Computed values

[one-shot HSE06 on r2SCAN+rVV10 orbitals and geometries] a free-standing (101) film of 6 cation layers cut from anatase (I41/amd) TiO2, 2×1 cell, bare, doped with 2 Al for Ti and 1 O vacancy per 39 Å² cell, dopants in the middle layers (remark: not checked against measurements): solution energy (taking up corundum and giving off rutile TiO2) = 0.824 eV per Al